DFT results

Formula & Symmetry & Case & Theory & Remark & Result \\
\hline
MgAl$_{3}$ & Cmmm & biaxially strained by -3% in the (001) plane & MEAM (force field) & - & strain energy 10.08 meV per atom; average of the two in-plane principal stresses (tension taken as positive) -2.944 GPa \\
PZT 50/50 & P4mm & biaxially strained by -4.5% in the (001) plane, cell otherwise fixed & GGA-PBEsol & - & strain energy 64.04 meV per atom; average of the two in-plane principal stresses (tension taken as positive) -18.65 GPa \\
CdMgZn$_{2}$Te$_{4}$ & Pmm2 & uniaxial [010] strain of +4.5% & PBE+D3(BJ) & - & strain energy 8.155 meV per atom; applied uniaxial stress (σ > 0 for tension) 1.754 GPa \\
Zn$_{2}$SeTe & P3m1 & +1.5% shear, axes [11$\bar{2}$0] and [1$\bar{1}$00] & DFT-LDA & doubtful: it includes the strain energy of another functional's geometry & strain energy 0.384 meV per atom \\
Al$_{2}$PAs & P3m1 & biaxially strained by +1% in the (0001) plane & GFN1-xTB (tight binding) & - & strain energy 1.971 meV per atom; average of the two in-plane principal stresses (tension taken as positive) 1.442 GPa \\
Zn2SnO4 & Pbam & +1% biaxial strain in the (001) plane & r2SCAN meta-GGA & - & strain energy 1.875 meV per atom; average of the two in-plane principal stresses (tension taken as positive) 2.699 GPa \\
Ag$_{3}$Cd$_{3}$Sn$_{2}$ & Pmm2 & +0.75% shear, axes [001] and [100] & PET-OMAD-S (machine-learned potential) & doubtful: it relaxed to a cell whose proportions differ from the given one's by over 8% & strain energy 0.042 meV per atom; σ$_{shear}$ 0.085 GPa \\
CoPdNi & P3m1 & biaxially strained by -2% in the (11$\bar{2}$0) plane & SevenNet-0 (machine-learned potential) & - & strain energy 10.17 meV per atom; average of the two in-plane principal stresses (tension taken as positive) -6.396 GPa \\
ReRu$_{9}$ & P$\bar{6}$m2 & biaxially strained by +1% in the (0001) plane, cell otherwise fixed & MACE-MPA-0 (machine-learned potential) & - & strain energy 7.235 meV per atom; average of the two in-plane principal stresses (tension taken as positive) 8.047 GPa \\
Ag11CuSn4 & Pm & -3% biaxial strain in the (001) plane & SevenNet-0 (machine-learned potential) & - & strain energy 5.578 meV per atom; average of the two in-plane principal stresses (tension taken as positive) -1.434 GPa \\
Cs2SnBrClI4 & I4mm & +3% biaxial strain in the (001) plane & r2SCAN meta-GGA & - & strain energy 3.165 meV per atom; average of the two in-plane principal stresses (tension taken as positive) 0.383 GPa \\
MoS2 & - & sheet, -1.2% biaxial strain in its plane & GGA-PBEsol & - & strain energy 4.904 meV per atom; average in-plane stress (tensile positive) -2.199 N/m \\